Relaxed structures from a DFT study of the reaction Al-O + HF → Al-F + H-O of one molecule with one Al-O bond in amorphous LaAlO3

They can include metastable forms, forms that only their symmetry keeps from distorting, and reference structures, such as a clean host or a free molecule. Many lattices were held, and may come from another functional. Learned potentials proposed many of the starting structures, and made any amorphous part.

A cell of the film after the reaction (21 Al, 1 F, 1 H, 21 La and 63 O atoms), relaxed in r2SCAN+rVV10:
107
Lattice="11.3335 0.2882 -0.0086 0.2871 11.6971 -0.0425 -0.0135 -0.0481 11.3917" pbc="T T T"
O 6.206 4.03 0.008
Al 2.536 9.712 0.04
Al 6.586 5.735 0.073
Al 10.692 9.261 0.333
O 3.096 8.076 0.378
Al 2.253 3.725 0.534
La 11.133 1.087 0.667
O 5.377 1.333 0.697
O 8.067 6.312 0.871
O 5.415 6.747 0.899
O 9.405 3.046 0.966
O 1.647 5.303 1.006
La 10.32 5.258 1.073
O 3.259 10.897 1.116
O 1.032 2.694 1.243
Al 5.384 3.012 1.2
O 3.706 3.406 1.427
Al 4.078 7.516 1.742
La 5.746 11.023 2.049
O 10.524 9.473 2.12
O 9.308 0.475 2.249
O 7.7 9.752 2.378
O 5.008 8.776 2.578
O 6.241 3.175 2.73
Al 9.196 10.574 2.714
Al 2.516 10.718 2.713
Al 1.856 5.7 2.759
La 7.218 7.536 2.757
O 0.922 0.168 2.883
O 3.396 6.524 3.001
O 0.431 6.678 2.96
La 2.445 2.049 3.135
La 8.679 2.671 3.099
O 2.035 9.104 3.122
O 9.44 4.986 3.211
Al 0.419 8.387 3.196
O 3.823 11.241 3.767
O 6.632 0.625 3.899
O 2.101 4.328 3.872
Al 5.96 2.222 4.191
O 4.306 2.323 4.598
O 5.912 6.958 4.595
O 8.978 10.583 4.562
Al 9.686 5.812 4.727
O 8.967 7.513 4.725
La 4.431 4.994 4.786
La 4.1 8.832 4.782
O 11.194 9.155 4.768
O 9.672 1.975 5.146
La 11.566 11.853 5.138
Al 7.425 11.289 5.195
O 1.614 1.526 5.315
O 7.017 2.995 5.312
Al 9.515 9.092 5.423
O 11.195 5.765 5.586
O 5.955 10.366 5.638
O 8.679 5.022 5.972
O 3.112 7.031 6.034
La 1.303 3.697 6.145
La 3.623 0.539 6.223
Al 8.322 2.297 6.238
O 2.417 10.476 6.44
O 7.495 0.67 6.632
O 3.378 4.049 6.63
La 7.312 6.727 6.578
O 7.974 9.279 6.62
La 0.793 7.352 6.663
O 5.357 5.603 7.028
F 10.358 9.427 6.99
O 10.87 0.335 7.435
Al 4.2 6.888 7.397
O 5.174 8.374 7.412
Al 6.281 9.766 7.392
H 8.489 9.218 7.452
O 8.984 2.626 7.854
La 10.099 4.884 7.924
O 9.312 7.033 7.896
O 0.928 5.472 8.114
O 5.64 11.331 8.058
Al 6.697 0.804 8.227
O 3.259 1.752 8.343
O 0.42 2.576 8.272
Al 10.416 1.69 8.375
La 4.536 3.995 8.61
La 1.339 10.449 8.604
O 6.158 2.389 8.696
O 1.154 8.225 8.74
O 3.727 6.527 9.034
O 7.189 9.248 8.988
Al 1.82 2.21 9.274
O 7.529 0.319 9.68
O 6.625 6.369 9.842
O 3.376 9.969 9.907
La 8.784 7.39 10.021
O 10.096 1.428 10.05
O 9.451 4.914 10.14
La 1.594 6.443 10.105
La 5.119 8.231 10.099
O 2.426 3.636 10.18
La 4.181 0.35 10.262
O 1.677 0.765 10.252
Al 7.67 10.413 10.289
La 8.16 2.727 10.367
O 9.161 9.725 10.967
O 6.123 10.252 11.176
O 10.841 7.511 11.299
O 0.775 9.888 11.307

A cell of the film with the gas or its products, at a minimum along the reaction's path (21 Al, 1 F, 1 H, 21 La and 63 O atoms), relaxed in r2SCAN+rVV10:
107
Lattice="11.3085 -0.0974 0.2055 -0.0969 11.4172 0.0077 0.2044 0.0072 11.6078" pbc="T T T"
O 11.014 3.298 0.348
Al 9.406 4.244 0.49
O 0.982 6.01 0.547
La 3.57 6.06 0.533
O 8.22 5.72 0.729
Al 1.163 10.536 0.674
O 2.393 3.788 0.759
O 5.237 3.926 0.846
F 3.632 8.524 0.821
O 6.253 9.957 0.878
O 0.751 0.788 1.026
O 3.772 1.316 1.117
O 8.283 2.985 1.119
Al 0.638 4.422 1.319
Al 3.877 3.03 1.369
O 0.164 9.285 1.582
O 8.771 -0.062 1.795
O 5.489 6.768 1.813
La 10.155 7.18 1.787
O 10.243 4.849 2.08
Al 7.602 10.016 2.06
O 8.168 8.358 2.243
La 6.856 4.762 2.43
La 4.48 10.446 2.374
O 2.14 10.53 2.502
La 1.659 1.462 2.89
O 1.047 4.068 3.032
La 8.284 1.661 3.166
O 6.163 2.254 3.197
O 3.634 3.211 3.164
O 3.275 5.965 3.182
Al 0.665 9.823 3.158
Al 4.731 6.919 3.416
O 6.821 10.374 3.669
Al 2.573 4.519 3.774
O 4.087 8.524 3.835
O 11.234 11.131 4.04
O 3.92 0.758 4.221
Al 4.781 2.315 4.212
O 8.262 3.984 4.234
O 9.855 6.885 4.184
O 0.926 8.464 4.282
O 6.074 6.243 4.364
La 7.721 7.971 4.688
La 10.383 4.541 4.833
Al 2.621 8.545 4.853
O 0.332 2.212 5.018
O 9.065 1.043 5.348
Al 10.745 0.591 5.387
O 2.28 4.162 5.449
Al 10.841 7.663 5.429
Al 3.475 0.186 5.818
O 5.08 2.956 5.779
O 2.648 10.05 5.754
O 9.763 8.942 5.968
O 2.954 7.42 6.117
La 6.99 11.305 6.122
Al 1.51 2.755 6.219
La 6.998 4.348 6.255
O 11.248 6.322 6.472
O 7.992 6.494 6.64
O 2.546 1.409 6.674
O 6.653 8.924 6.815
O 4.752 11.338 6.89
O 11.046 -0.046 6.976
O 9.241 4.024 7.004
La 2.056 5.705 7.314
La 4.293 8.891 7.364
Al 9.928 9.952 7.39
O 7.049 1.695 7.553
O 0.8 3.529 7.583
Al 7.033 7.443 7.753
O 5.394 6.741 7.904
O 8.492 10.809 7.883
La 9.468 1.931 8.058
La 4.749 2.159 8.063
O 6.211 4.115 8.632
La 9.716 5.82 8.566
La 1.302 11.238 8.606
O 10.827 9.211 8.663
O 3.54 4.584 8.889
Al 5.1 5.427 9.045
O 3.003 9.705 8.962
O 7.948 7.42 9.233
O 0.698 5.733 9.271
O 11.258 1.405 9.582
O 2.889 1.498 9.747
La 7.163 10.873 9.842
La 1.388 3.35 9.888
O 8.4 1.368 10.169
O 5.475 1.102 10.303
O 9.241 4.22 10.263
O 5.25 9.153 10.343
O 2.583 7.547 10.449
Al 10.451 9.177 10.377
O 5.506 6.047 10.621
Al 0.995 6.828 10.593
Al 3.437 9.091 10.583
La 7.049 3.195 10.71
O 0.397 10.394 10.755
O 8.917 9.818 10.897
Al 3.876 0.791 11.02
O 10.757 7.557 10.963
H 5.554 9.488 11.247
O 3.016 10.623 11.45
La 7.173 7.529 11.499
La 10.22 0.863 11.624

A cell of the film after the reaction (21 Al, 1 F, 1 H, 21 La and 63 O atoms), relaxed in r2SCAN+rVV10:
107
Lattice="11.3085 -0.0974 0.2055 -0.0969 11.4172 0.0077 0.2044 0.0072 11.6078" pbc="T T T"
O 10.994 3.301 0.353
Al 9.386 4.259 0.497
O 0.973 6.02 0.559
La 3.536 6.095 0.553
F 3.894 8.547 0.642
O 2.375 3.802 0.745
Al 1.209 10.529 0.654
O 5.204 3.994 0.77
O 8.211 5.763 0.752
O 6.367 10.019 0.881
O 0.803 0.789 0.992
O 3.801 1.347 1.078
O 8.257 3.009 1.131
Al 3.874 3.063 1.333
Al 0.62 4.423 1.32
O 0.186 9.288 1.564
O 5.499 6.764 1.831
La 10.17 7.185 1.813
O 8.874 -0.033 1.874
O 10.23 4.858 2.079
Al 7.671 10.066 2.105
O 8.189 8.387 2.278
La 4.537 10.451 2.299
La 6.844 4.763 2.441
O 2.176 10.515 2.449
La 1.679 1.465 2.87
O 1.04 4.074 3.028
O 3.636 3.238 3.132
Al 0.7 9.827 3.137
La 8.286 1.698 3.194
O 6.157 2.309 3.162
O 3.269 5.985 3.177
Al 4.736 6.924 3.432
O 6.845 10.428 3.685
Al 2.566 4.532 3.761
O 4.092 8.54 3.793
O -0.01 11.234 3.842
O 3.931 0.777 4.185
Al 4.779 2.342 4.189
O 9.868 6.888 4.202
O 8.257 4.002 4.265
O 0.934 8.469 4.267
O 6.078 6.25 4.375
La 7.73 7.959 4.715
Al 2.635 8.555 4.83
La 10.383 4.55 4.879
O 0.334 2.218 5.016
O 9.077 1.028 5.338
Al 10.76 0.588 5.382
O 2.275 4.178 5.435
Al 10.853 7.683 5.44
O 2.659 10.066 5.716
Al 3.49 0.198 5.783
O 5.054 2.99 5.759
O 9.763 8.958 5.975
O 2.961 7.425 6.091
La 7.001 11.304 6.128
Al 1.521 2.764 6.206
La 7.004 4.33 6.302
O 11.253 6.345 6.492
O 2.556 1.413 6.647
O 8.024 6.492 6.684
O 6.654 8.906 6.781
O 4.764 11.359 6.865
O 11.012 -0.04 6.985
O 9.261 4.029 7.035
La 2.054 5.717 7.306
La 4.3 8.905 7.345
Al 9.89 9.959 7.41
O 7.061 1.813 7.456
O 0.833 3.534 7.581
O 5.404 6.686 7.83
Al 7.027 7.446 7.764
O 8.446 10.805 7.921
La 4.743 2.167 8.041
La 9.442 1.913 8.069
La 9.693 5.848 8.607
La 1.287 11.266 8.575
O 6.198 4.119 8.727
O 10.801 9.216 8.672
O 3.527 4.602 8.899
O 2.951 9.748 8.915
Al 5.083 5.443 9.044
O 0.695 5.741 9.278
O 7.9 7.47 9.275
O 11.246 1.422 9.588
O 2.897 1.521 9.73
La 1.38 3.363 9.891
H 5.291 7.851 9.95
O 5.2 8.854 9.874
La 7.127 10.744 9.97
O 8.379 1.288 10.182
O 5.479 1.027 10.26
O 9.212 4.215 10.28
Al 10.478 9.178 10.393
O 5.392 6.306 10.543
O 2.539 7.601 10.489
Al 3.471 9.103 10.501
Al 0.979 6.837 10.601
La 7.059 3.105 10.718
O 0.437 10.392 10.741
Al 3.879 0.797 10.993
O 10.736 7.548 10.969
O 8.969 9.823 10.971
O 3.079 10.611 11.422
La 10.239 0.843 11.628
La 7.185 7.616 11.625

A cell of the film after the reaction (21 Al, 1 F, 1 H, 21 La and 63 O atoms), relaxed in r2SCAN+rVV10:
107
Lattice="11.3335 0.2882 -0.0086 0.2871 11.6971 -0.0425 -0.0135 -0.0481 11.3917" pbc="T T T"
O 6.313 4.021 0.023
O 0.786 9.916 -0.001
Al 2.528 9.653 0.088
O 3.053 8.009 0.405
Al 10.686 9.25 0.429
Al 2.347 3.768 0.58
O 8.072 6.48 0.619
La 11.242 1.078 0.659
O 5.183 1.365 0.804
O 5.407 6.691 0.834
O 9.544 3.094 0.966
O 1.543 5.269 1.075
La 10.207 5.357 1.072
O 1.312 2.533 1.222
Al 5.448 3.054 1.244
O 3.224 10.831 1.167
O 3.826 3.648 1.507
Al 4.097 7.457 1.725
O 9.26 0.481 2.105
La 5.752 10.986 2.096
O 10.519 9.45 2.245
O 7.696 9.709 2.418
O 4.957 8.763 2.542
O 6.424 3.056 2.718
La 7.298 7.408 2.702
Al 9.163 10.613 2.682
Al 1.808 5.695 2.809
Al 2.485 10.707 2.763
O 0.931 0.203 2.9
O 8.882 5.479 2.979
O 3.328 6.569 3.007
La 2.598 2.019 3.125
La 8.896 2.647 3.109
O 0.368 6.657 3.181
Al 0.324 8.384 3.427
O 1.89 9.191 3.394
F 10.767 4.104 3.792
O 3.821 11.26 3.771
O 2.18 4.334 3.898
O 6.631 0.512 4.017
Al 6.111 2.172 4.211
Al 9.783 5.791 4.481
O 9.059 10.649 4.489
O 5.906 6.979 4.587
O 4.473 2.402 4.667
O 8.947 7.499 4.659
La 4.379 5.008 4.797
La 4.136 8.826 4.777
O 11.088 9.114 5.098
O 9.805 1.773 5.176
La 0.395 11.483 5.172
O 1.73 1.505 5.3
O 7.297 2.905 5.287
Al 9.317 9.083 5.304
Al 7.432 11.081 5.284
H 7.987 4.269 5.472
O 8.628 4.998 5.732
O 11.08 5.808 5.688
O 5.792 10.41 5.715
La 1.206 3.639 6.007
O 3.149 7.06 6.059
La 3.726 0.541 6.251
Al 8.455 1.98 6.253
O 7.934 9.446 6.379
La 7.309 6.902 6.528
O 2.437 10.525 6.507
O 7.485 0.547 6.697
O 3.26 4.121 6.651
La 0.835 7.249 6.722
O 5.41 5.591 6.995
Al 4.261 6.883 7.398
O 5.283 8.343 7.441
Al 6.375 9.779 7.424
O 11.095 11.862 7.436
O 9.354 7.024 7.742
O 9.054 2.54 7.816
La 10.085 4.839 7.903
O 5.668 11.311 8.149
O 0.473 2.496 8.21
O 0.853 5.433 8.21
Al 6.709 0.797 8.294
Al 10.476 1.606 8.371
O 3.346 1.782 8.383
La 4.539 3.988 8.572
La 1.405 10.439 8.645
O 6.218 2.417 8.675
O 0.916 8.237 8.775
O 3.683 6.575 9.008
O 7.251 9.262 9.007
Al 1.869 2.229 9.262
O 6.617 6.379 9.711
O 7.541 0.35 9.764
La 8.838 7.468 9.901
O 3.372 9.912 9.959
O 10.161 1.423 10.056
O 9.451 4.916 10.083
La 1.568 6.446 10.148
La 5.152 8.237 10.1
O 1.706 0.742 10.193
O 2.46 3.652 10.21
La 4.176 0.333 10.314
Al 7.692 10.423 10.332
La 8.239 2.713 10.382
O 9.167 9.726 11.041
O 6.128 10.271 11.192
Al 6.595 5.704 11.337
O 10.832 7.515 11.351

A cell of the film after the reaction (21 Al, 1 F, 1 H, 21 La and 63 O atoms), relaxed in r2SCAN+rVV10:
107
Lattice="11.4109 -0.0648 0.4733 -0.0711 11.2932 -0.0575 0.4808 -0.0543 11.5943" pbc="T T T"
La 1.18 8.817 0.485
O 6.263 9.019 0.833
La 4.961 10.926 0.768
O 9.516 2.718 0.981
Al 1.085 2.6 1.084
La 8.438 9.464 1.12
O 4.743 2.354 1.219
La 8.178 4.635 1.389
Al 0.375 5.74 1.489
Al 9.837 1.088 1.558
F 2.56 10.741 1.578
H 3.36 1.923 1.696
O 1.038 4.173 1.828
O 1.491 7.003 2.045
O 2.415 1.883 2.088
O 0.29 10.141 2.221
La 3.385 4.715 2.272
O 11.435 1.373 2.387
O 4.794 6.643 2.424
Al 1.377 0.31 2.613
O 8.854 0.118 2.672
Al 5.632 2.396 2.726
O 7.077 3.306 2.901
O 10.308 5.403 2.854
O 9.729 8.22 2.959
O 5.35 0.754 3.322
O 7.693 6.239 3.295
Al 9.34 6.644 3.564
Al 2.049 7.467 3.658
Al 4.972 7.916 3.651
O 6.149 9.301 3.727
O 4.609 3.428 3.777
O 3.353 8.627 3.816
Al 10.886 9.161 3.926
O 1.703 0.271 4.338
O 2.52 5.917 4.263
Al 9.049 0.119 4.413
O 0.689 8.326 4.38
Al 5.937 10.911 4.403
La 10.872 3.462 4.634
La 6.301 4.865 4.708
O 1.746 3.303 4.925
O 9.813 9.997 5.017
O 9.895 1.485 5.05
La 3.52 1.807 5.123
O 7.513 0.024 5.245
O 5.46 7.204 5.194
O 9.575 6.765 5.309
O 8.616 4.098 5.468
La 7.663 8.429 5.47
Al 2.251 4.875 5.621
O 4.856 10.893 5.816
La 2.592 9.789 5.891
O 0.723 5.332 6.307
Al 8.813 5.561 6.36
O 5.791 2.999 6.474
O 3.65 4.775 6.676
La 11.53 0.704 6.833
O 7.278 6.234 6.753
O 2.478 0.81 6.914
La 8.017 2.114 7.015
La 11.184 7.547 7.039
O 2.372 7.816 7.019
O 0.392 9.853 7.008
O 10.598 2.867 7.178
O 6.668 9.2 7.379
Al 5.536 10.568 7.436
Al 4.779 3.818 7.648
La 4.929 7.02 7.601
O 9.768 5.442 7.798
Al 11.151 4.353 7.892
O 9.178 8.286 8.095
O 4.234 9.672 8.225
O 6.444 0.528 8.346
O 9.144 0.648 8.71
O 5.563 4.984 8.693
Al 2.018 7.931 8.732
Al 7.642 8.699 8.801
O 3.895 2.969 8.914
O 0.402 7.265 8.921
La 2.534 1.117 9.248
O 7.994 3.151 9.193
O 11.732 0.792 9.254
La 7.909 5.5 9.345
O 11.738 4.044 9.478
O 3.305 6.996 9.454
O 6.57 7.499 9.49
Al 7.659 0.245 9.624
La 10.59 10.022 9.579
O 1.983 9.476 9.692
La 2.439 4.783 9.943
Al 3.761 9.72 9.918
O 8.046 9.884 10.008
La 10.255 2.303 10.187
O 4.198 0.053 10.522
La 5.82 2.964 10.62
Al 10.953 6.816 10.896
O 1.737 2.576 10.984
O 7.059 0.929 11.117
O 9.49 5.933 11.078
O 0.825 6.185 11.424
O 4.034 8.881 11.437
O 6.904 4.861 11.483
O 10.799 8.47 11.546
O 4.002 4.959 11.619
La 5.465 6.995 11.607
O 10.281 0.028 11.709

A cell of the film after the reaction (21 Al, 1 F, 1 H, 21 La and 63 O atoms), relaxed in r2SCAN+rVV10:
107
Lattice="11.4109 -0.0648 0.4733 -0.0711 11.2932 -0.0575 0.4808 -0.0543 11.5943" pbc="T T T"
La 0.624 8.936 0.452
O 10.876 10.872 0.501
O 5.885 9.379 0.843
O 9.617 2.675 0.911
La 8.066 9.54 0.997
La 4.354 11.198 0.963
Al 1.168 2.447 1.112
Al 9.868 0.907 1.245
O 4.877 2.543 1.239
La 8.255 4.589 1.388
Al 0.478 5.655 1.539
O 2.35 1.187 1.702
O 1.222 4.074 1.865
O 1.527 6.97 2.075
La 3.494 4.793 2.286
O 4.827 6.782 2.375
O 8.877 0.058 2.521
O 0.653 10.088 2.46
O 11.317 1.536 2.603
Al 1.164 0.447 2.793
Al 5.65 2.454 2.789
O 10.096 8.133 2.817
O 7.129 3.334 2.938
O 10.387 5.297 2.894
O 7.814 6.326 3.232
O 5.284 0.817 3.39
Al 9.487 6.655 3.522
Al 2.112 7.532 3.64
Al 4.983 7.999 3.654
O 6.195 9.349 3.732
O 4.653 3.494 3.844
O 3.383 8.752 3.831
Al 11.003 9.109 3.978
Al 9.035 0.106 4.282
O 2.734 6.034 4.278
Al 5.916 10.944 4.428
O 1.616 0.458 4.481
La 10.908 3.343 4.498
O 0.768 8.312 4.508
La 6.375 4.933 4.696
O 1.835 3.392 4.832
O 9.767 9.94 4.882
O 9.846 1.42 5.069
O 7.518 0.082 5.188
O 5.506 7.251 5.178
La 3.53 1.898 5.261
O 9.612 6.817 5.29
O 8.622 4.116 5.432
La 7.691 8.439 5.471
Al 2.296 4.959 5.559
O 4.866 10.9 5.881
La 2.525 9.837 5.954
O 0.712 5.402 6.127
Al 8.881 5.567 6.329
O 5.765 2.986 6.536
O 3.625 4.802 6.713
O 7.329 6.232 6.733
La 11.411 0.698 6.906
O 2.448 0.829 7.008
La 8.037 2.138 6.958
O 10.569 2.893 7.086
La 11.172 7.562 7.122
O 2.385 7.827 7.069
O 0.323 9.864 7.084
O 6.688 9.246 7.389
Al 5.476 10.501 7.499
La 4.912 7.072 7.598
Al 4.769 3.862 7.684
Al 11.25 4.352 7.733
O 9.815 5.401 7.789
O 9.138 8.21 8.179
O 4.2 9.613 8.305
O 8.999 0.642 8.512
O 6.245 0.425 8.673
O 0.639 3.986 8.721
O 5.565 5.061 8.684
Al 2.022 7.933 8.776
Al 7.621 8.742 8.832
O 3.91 3.047 8.991
O 0.509 7.066 8.979
H 5.5 0.509 9.342
O 11.578 0.901 9.302
La 2.365 1.286 9.306
O 7.895 3.146 9.319
La 7.9 5.579 9.319
O 6.523 7.559 9.523
O 3.38 7.149 9.569
O 1.825 9.502 9.631
La 10.586 10.133 9.752
Al 7.943 0.341 9.934
La 2.391 4.886 9.959
Al 3.569 9.774 9.971
O 7.982 9.881 10.075
La 10.223 2.634 10.154
O 4.154 0.139 10.384
La 5.719 3.335 10.719
O 9.749 5.268 10.814
Al 10.889 6.577 10.84
O 1.673 2.728 11.021
F 6.706 0.936 11.086
O 9.241 0.483 11.263
O 10.297 8.15 11.402
O 6.958 5.166 11.521
O 0.757 6.121 11.487
O 4.081 5.024 11.583
La 5.247 7.238 11.587
O 3.644 9.152 11.629

A cell of the film after the gas was taken out (21 Al, 21 La and 63 O atoms), relaxed in r2SCAN+rVV10:
105
Lattice="11.4109 -0.0648 0.4733 -0.0711 11.2932 -0.0575 0.4808 -0.0543 11.5943" pbc="T T T"
O 3.166 9.038 0.118
La 0.743 8.655 0.452
O 5.978 9.347 0.829
O 9.521 2.624 0.9
Al 1.27 2.419 1.127
La 8.181 9.512 1.087
O 5.082 2.195 1.152
La 4.385 11.058 1.151
La 8.2 4.556 1.355
Al 0.462 5.59 1.518
Al 9.846 1.039 1.563
O 2.405 1.219 1.852
O 1.197 4.031 1.879
O 1.51 6.929 2.071
La 3.464 4.804 2.316
O 0.559 10.115 2.289
O 4.874 6.742 2.404
O 11.342 1.479 2.536
O 8.797 0.122 2.675
Al 1.173 0.413 2.815
Al 5.722 2.38 2.753
O 10.074 8.131 2.787
O 10.387 5.295 2.895
O 7.174 3.292 2.979
O 7.8 6.315 3.179
O 5.312 0.811 3.502
Al 9.462 6.649 3.502
Al 2.138 7.557 3.609
O 4.681 3.463 3.722
Al 5.017 7.999 3.651
O 3.411 8.784 3.722
O 6.216 9.356 3.754
Al 10.996 9.127 3.918
O 2.744 6.084 4.293
Al 9.033 0.088 4.407
O 0.794 8.362 4.432
O 1.569 0.377 4.497
Al 5.934 10.921 4.513
La 10.935 3.398 4.586
La 6.373 4.945 4.652
O 1.904 3.447 4.785
O 9.799 9.917 4.9
O 9.879 1.432 5.084
La 3.58 1.929 5.239
O 5.497 7.272 5.195
O 7.534 0.005 5.309
O 9.603 6.837 5.266
O 8.65 4.153 5.407
Al 2.325 4.995 5.572
La 7.688 8.466 5.567
La 2.56 9.876 5.931
O 4.855 10.882 5.93
O 0.769 5.431 6.195
Al 8.884 5.59 6.33
O 5.735 3.059 6.42
O 3.633 4.84 6.728
O 7.333 6.257 6.729
La 8.004 2.171 6.863
La 11.425 0.732 6.968
O 2.46 0.861 6.969
O 10.703 2.969 7.024
La 11.205 7.579 7.057
O 2.438 7.877 7.075
O 0.399 9.857 7.08
O 6.616 9.237 7.475
La 4.916 7.101 7.616
Al 5.482 10.606 7.588
Al 4.8 3.887 7.658
Al 11.26 4.416 7.811
O 9.853 5.502 7.768
O 9.142 8.311 8.121
O 6.416 0.596 8.436
O 9.209 0.645 8.446
O 4.176 9.76 8.423
O 5.535 5.096 8.682
Al 2.038 7.955 8.777
O 3.966 2.979 8.916
O 8.02 3.311 8.867
O 0.523 4.06 8.864
O 0.486 7.144 8.941
Al 7.636 8.776 8.875
La 2.498 1.191 9.291
La 7.891 5.569 9.295
O 11.666 0.853 9.395
Al 7.804 0.352 9.512
O 3.375 7.137 9.566
O 6.584 7.585 9.602
La 10.612 10.017 9.659
O 1.833 9.478 9.757
La 2.521 4.786 9.945
O 8.085 10.006 10.037
La 10.116 2.489 10.136
Al 3.599 9.759 10.107
La 5.981 2.903 10.594
O 4.103 0.092 10.685
O 9.701 5.307 10.84
Al 10.912 6.539 10.8
O 7.759 1.426 10.86
O 1.852 2.647 11.039
O 10.404 8.142 11.413
O 6.949 4.896 11.452
O 0.785 6.107 11.471
La 5.29 7.139 11.593
O 4 5.103 11.676
O 10.415 11.025 11.863

A cell of the film with the gas or its products, at a minimum along the reaction's path (21 Al, 1 F, 1 H, 21 La and 63 O atoms), relaxed in r2SCAN+rVV10:
107
Lattice="11.4109 -0.0648 0.4733 -0.0711 11.2932 -0.0575 0.4808 -0.0543 11.5943" pbc="T T T"
O 0.164 6.389 0.119
La 0.943 8.74 0.517
O 5.92 9.328 0.788
La 4.614 0.004 0.887
Al 1.204 2.44 1.044
O 9.273 2.782 0.961
La 8.064 9.707 1.014
O 4.973 2.557 1.332
O 1.289 4.166 1.497
La 8.141 4.761 1.512
Al 9.702 1.216 1.596
Al 0.487 5.717 1.698
O 2.345 1.273 1.791
O 1.706 6.948 2.079
La 3.557 4.7 2.294
O 0.513 10.164 2.267
O 4.949 6.704 2.37
O 11.262 1.588 2.502
O 8.767 0.184 2.687
Al 1.087 0.479 2.73
Al 5.727 2.453 2.904
O 10.28 8.011 2.889
O 7.152 3.408 3.08
O 10.487 5.243 3.103
O 5.379 0.785 3.406
O 7.891 6.419 3.424
Al 5.115 7.991 3.591
O 6.32 9.349 3.629
Al 9.584 6.627 3.674
Al 2.26 7.456 3.688
O 3.495 8.713 3.765
O 4.668 3.446 3.94
Al 11.097 9.114 3.973
O 2.798 5.944 4.305
Al 9.005 0.074 4.415
O 1.369 0.424 4.425
O 1.881 3.47 4.448
Al 5.95 10.878 4.439
O 0.902 8.325 4.472
La 10.946 3.326 4.677
La 6.328 4.943 4.886
O 9.857 9.942 4.883
La 3.334 1.746 5.059
O 9.778 1.414 5.153
O 5.616 7.38 5.19
O 7.451 11.221 5.267
O 9.732 6.806 5.426
La 7.728 8.419 5.466
O 8.665 4.1 5.555
Al 2.58 4.752 5.642
O 4.893 10.752 5.87
La 2.599 9.723 5.962
O 1.048 5.284 6.356
Al 8.944 5.554 6.42
O 4.173 5.324 6.492
O 5.945 3.132 6.651
O 3.067 3.186 6.841
O 7.423 6.285 6.831
O 2.373 0.502 6.87
La 11.322 0.485 6.873
La 8.001 2.138 7.03
O 10.878 2.803 7.038
O 0.297 9.685 7.064
La 11.35 7.39 7.176
O 2.475 7.814 7.209
Al 4.599 3.906 7.477
O 6.768 9.194 7.481
Al 5.572 10.536 7.516
La 4.976 7.201 7.61
Al 11.427 4.243 7.823
O 9.981 5.299 7.806
O 6.444 0.543 8.388
O 9.283 8.054 8.449
O 4.284 9.69 8.401
F 5.738 5.031 8.572
O 9.141 0.655 8.759
La 2.432 1.648 8.886
O 0.61 3.865 8.901
Al 2.11 7.852 8.911
Al 7.71 8.648 8.907
O 0.569 7.02 9.139
O 4.025 3.571 9.228
O 11.744 0.777 9.261
O 8.057 3.19 9.285
La 8.078 5.558 9.39
O 6.597 7.474 9.595
Al 7.649 0.235 9.662
O 3.396 6.965 9.691
O 1.83 9.428 9.72
La 10.638 10.029 9.677
H 4.286 4.29 9.875
Al 3.505 10.036 9.959
O 8.077 9.891 10.074
La 10.294 2.333 10.247
O 3.885 0.412 10.411
La 2.072 4.89 10.399
La 6.072 3.003 10.773
O 1.486 2.511 10.954
O 9.68 5.59 11.04
Al 10.858 6.818 10.978
O 6.987 0.846 11.176
O 4.138 4.93 11.515
O 6.99 5.016 11.487
O 10.512 8.447 11.533
La 5.261 7.212 11.568
O 3.724 9.253 11.559
O 10.226 0.126 11.76

A cell of the film after the reaction (21 Al, 1 F, 1 H, 21 La and 63 O atoms), relaxed in r2SCAN+rVV10:
107
Lattice="11.4109 -0.0648 0.4733 -0.0711 11.2932 -0.0575 0.4808 -0.0543 11.5943" pbc="T T T"
O 0.165 6.361 0.084
La 0.921 8.75 0.506
O 5.93 9.314 0.795
La 4.543 11.262 0.871
Al 1.205 2.449 1.024
O 9.256 2.786 0.951
La 8.072 9.712 1.003
O 4.971 2.533 1.325
La 8.128 4.765 1.503
Al 9.691 1.222 1.591
O 1.291 4.15 1.552
Al 0.482 5.705 1.67
O 2.333 1.263 1.751
O 1.665 6.973 2.05
La 3.571 4.715 2.282
O 0.508 10.177 2.275
O 4.95 6.706 2.361
O 11.253 1.603 2.48
O 8.761 0.189 2.685
Al 1.079 0.5 2.713
Al 5.717 2.443 2.901
O 10.232 8.038 2.877
O 7.144 3.401 3.071
O 10.482 5.253 3.086
O 5.37 0.779 3.412
O 7.876 6.415 3.429
Al 2.237 7.547 3.617
Al 5.093 7.994 3.581
O 6.307 9.345 3.648
Al 9.573 6.631 3.657
O 3.491 8.779 3.682
O 4.667 3.444 3.931
Al 11.061 9.132 3.96
O 2.815 6.073 4.272
Al 8.989 0.084 4.414
O 1.326 0.561 4.409
O 0.887 8.366 4.449
Al 5.937 10.879 4.45
O 1.933 3.561 4.569
La 10.964 3.303 4.657
La 6.334 4.916 4.879
O 9.836 9.951 4.89
O 9.765 1.425 5.148
La 3.338 1.775 5.131
O 5.555 7.369 5.192
O 7.509 -0.057 5.326
O 9.728 6.818 5.407
La 7.71 8.407 5.449
O 8.701 4.1 5.514
Al 2.542 4.943 5.576
La 2.601 9.713 5.945
O 4.886 10.76 5.886
O 1.055 5.335 6.41
Al 8.942 5.554 6.388
O 4.064 5.218 6.534
O 6.022 3.196 6.661
O 7.415 6.277 6.795
O 2.307 0.42 6.862
La 11.321 0.485 6.882
La 8.029 2.137 7.02
O 10.904 2.817 7.01
O 3.243 2.866 7.082
O 0.282 9.675 7.071
La 11.318 7.413 7.167
O 2.479 7.813 7.188
Al 4.632 3.851 7.544
O 6.772 9.187 7.468
Al 5.581 10.531 7.521
La 4.956 7.181 7.595
Al 11.41 4.26 7.815
O 9.961 5.301 7.783
O 6.452 0.539 8.399
O 9.276 8.03 8.438
O 4.305 9.671 8.409
F 5.723 5.048 8.55
O 9.155 0.633 8.749
La 2.49 1.554 8.929
O 0.548 3.91 8.911
Al 2.105 7.87 8.888
Al 7.707 8.63 8.893
O 0.561 7.049 9.123
O 11.751 0.775 9.27
O 8.083 3.172 9.28
O 4.089 3.553 9.343
La 8.069 5.544 9.376
O 6.587 7.46 9.571
Al 7.668 0.211 9.659
O 3.396 6.973 9.652
O 1.853 9.441 9.716
La 10.643 10.03 9.672
H 4.314 4.263 10.023
Al 3.545 9.99 9.981
O 8.087 9.864 10.064
La 10.313 2.325 10.247
La 2.085 4.901 10.328
O 3.954 0.356 10.451
La 6.128 2.93 10.776
O 1.496 2.544 10.935
O 9.635 5.645 11.046
Al 10.856 6.825 10.964
O 7.04 0.803 11.196
O 6.979 4.981 11.473
O 10.535 8.456 11.532
O 4.108 4.993 11.555
La 5.264 7.204 11.559
O 3.725 9.206 11.579
O 10.238 0.123 11.763
